Computed values

At the rVV10 level, Na incorporated on the Ta sublattice (Na_Ta) (site 1 of 2) in 4Hc-TaSe2 (site fraction 1/12) (remark: doubtful: a label or description may not fit the structure that was computed) shows an energy of substitution of 1.5 eV. At the MACE-MPA-0 (machine-learned potential) level, Na incorporated on the Ca sublattice (Na_Ca) in Sr2CaO3 [Fddd] (site fraction 1/4) shows an energy of substitution of 3.5 eV. At the r²SCAN+D4 level, As substituting for Te (next to 3 Mg and 1 Zn) in MgZn2SeTe2 [P3m1] (1 in 18) shows an energy of substitution of 1.6 eV. According to r2SCAN, W incorporated on the Mo sublattice (W_Mo) in Mo2GaC MAX phase (site fraction 1/16) has an energy of substitution of 0.4 eV. According to PET-MAD-S 1.6 (machine-learned potential), Sr incorporated on the Ca sublattice (Sr_Ca) in Ca2Ni3GaSi4 [P-4m2] (site fraction 1/8) has an energy of substitution of 0.4 eV. At the MS0 level, Li substituting for In in wurtzite InN [P63mc] (1 in 18) (remark: doubtful: it includes the strain energy of another functional's geometry) shows an energy of substitution of 2.7 eV. At the LDA level, Si substituting for As (site 2 of 3) in In5PAs3Sb [C2] (1 in 9) (remark: doubtful: it includes the strain energy of another functional's geometry) shows an energy of substitution of 1.4 eV. According to r2SCAN, Ga incorporated on the Al sublattice (Ga_Al) in NbCo3Ni3Al [Amm2] (site fraction 1/4) has an energy of substitution of 0.7 eV.